DFT results

Within HSE06+BSE, Li2O6TeTi (R3) is found to have a binding energy of the lowest direct exciton of 0.981 eV, an energy of the lowest bright exciton of 3.827 eV and a refractive index at 589 nm with excitons of 2.126.

Within DFT-r2SCAN, a (100)-oriented surface of K2NbO4Rb (I-42m) (5.9 Å film) (remark: doubtful: it includes the strain energy of another functional's geometry) is found to have a surface energy of 0.3 J/m2.

A film, in (101) orientation, of CaCl2 (calcium dichloride) (about 14 Å thick, with I for the outermost Cl) was studied in HISS, where its ionization energy equals 7.5 eV.

Within TM, Sc_Pu in PuH3 (plutonium(III) hydride) (P-3m1) (1 in 12) (remark: doubtful) is found to have a density of states within about 0.4 eV of the Fermi level of 0.569 states/eV per atom, a spin polarisation near the Fermi level of 14.89 %, a net spin moment of the cell of 17 μB and a largest spin moment on one atom of 4.769 μB.

A (010)-oriented surface of CdCu2S3SeSi (Cm) (7.7 Å film) was studied in DFT-HSE06, where its theoretical band gap equals 2.6 eV.

A (11-20)-oriented surface of F6FrOs (R-3) (8.1 Å film) was studied in DFT-HSE06, where its electron affinity equals 4.8 eV.

AsGaMg (C2) was studied in HISS+SOC (remark: doubtful), where its theoretical smallest direct gap equals 0.969 eV.

B6Sc2Ti (P-31m) was studied in DFT-r2SCAN, where its lattice constant a equals 5.375 Å and its lattice constant c equals 3.420 Å.

Within DFT-r2SCAN, In5S8 (I-4m2) is found to have a density of states within about 0.4 eV of the Fermi level of 0.714 states/eV per atom.

RhV4 (C2/m) was studied in HISS, where its density of states within about 0.2 eV of the Fermi level equals 0.502 states/eV per atom.

A neutral Mg interstitial in Mg5Y3 (Cmmm) (32-atom cell) was studied in HSE12s, where its density of states within about 0.4 eV of the Fermi level equals 0.627 states/eV per atom.

A (11-20)-oriented surface of AsBiNa6 (P-6m2) (5.2 Å film) was studied in DFT-HSE06, where its theoretical smallest direct gap equals 0.704 eV.

CdGa6In2Sr3Zn3 (C2) was studied in DFT-PBEsol, where its formation energy equals -0.4 eV/atom.

Ir5Mn (Cmmm) was studied in DFT-HSE06, where its theoretical band gap equals 0.0 eV.

Co2Fe6Mn (R-3) was studied in DFT-PBEsol, where its bulk modulus equals 213 GPa.

Cd_Au (11-fold site) in Au2Sn2Zn3 (P63/mmc) (1 in 12) was studied in optB88-vdW (remark: doubtful: it includes the strain energy of another functional's geometry), where its substitution energy equals 1.0 eV.

A neutral Al-on-Ni antisite in NiGa2Al (P21/m) (24-atom cell) was studied in DFT-PBEsol, where its mean outward shift of the defect site's first shell of neighbours equals 0.139 Å and its largest shift of a host atom equals 0.237 Å.

SrNi2Si (Pmmn) was studied in DFT-PBEsol, where its elastic Debye temperature equals 312.1 K.

Within DFT-PBEsol, a (010) film of CaAgGe2 (about 8 Å thick (on the ordered crystal's own axes), with Cd for the outermost Ag) is found to have a mean distance to the nearest neighbour of 2.681 Å, a height between the outermost atoms of 7.061 Å and a distance from a replaced site to the nearest atom of the rest of the film of 2.634 Å.

Within optB86b-vdW, Al_Co in C15 Co2Ti (1 in 16) is found to have a density of states within about 0.4 eV of the Fermi level of 1.397 states/eV per atom.

Within DFT-r2SCAN, the (100) surface of HfCuSi2 (P4/nmm) (7.3 Å film) is found to have a work function of 4.4 eV.

Within optB86b-vdW, Al4O10SiZr (Amm2) (remark: doubtful: it includes the strain energy of another functional's geometry) is found to have a formation energy of -3.2 eV/atom.

Al_i^{0} in AlLi5S4 (P21/m) (40-atom cell) was studied in DFT-PBEsol, where its theoretical gap between filled and empty levels equals 0.000 eV.

A (010)-oriented surface of KO6Pb2Ru (P21/c) (12.5 Å film) was studied in DFT-PBEsol, where its net magnetic moment equals 0.1 μB/atom.

Within DFT-HSE06, C15 NbCo2 (Fd-3m) is found to have a density of states within about 0.4 eV of the Fermi level of 0.873 states/eV per atom.

Within DFT-PBEsol, a (110)-oriented surface of AlCuPdZn (F-43m) (8.4 Å film) is found to have a surface energy of 1.4 J/m2.

Within HSE06+D3(BJ), V_S^{0} (next to 3 Hf) in HfPt2S2Se4 (P3m1) (36-atom cell) is found to have a theoretical widest gap near the Fermi level of 0.309 eV and a theoretical gap between filled and empty levels of 0.251 eV.

Mo4SSe6Te (Pm) was studied in AK13, where its theoretical widest gap near the Fermi level equals 1.023 eV and its theoretical gap between filled and empty levels equals 1.023 eV.

Within DFT (LDA), V_Sn^{0} (site 1 of 2) in CaSn2SrTe4 (P2/m) (32-atom cell, from the pure elements) (remark: doubtful: it includes the strain energy of another functional's geometry) is found to have a formation energy of 2.2 eV.

Hg5SeTe5Zn (P1) was studied in DFT-HSE06, where its theoretical gap between filled and empty levels equals 0.071 eV.

Within DFT-PBEsol, the (100) surface of Np2Pd2In (P4/mbm) (7.5 Å film) (remark: not the ground state) is found to have a net magnetic moment of 1.7 μB/atom.

Cu substituting for Pt in PtAg3 (Pm-3m) (1 in 8) was studied in rSCAN (remark: doubtful: it includes the strain energy of another functional's geometry), where its substitution energy equals 0.3 eV.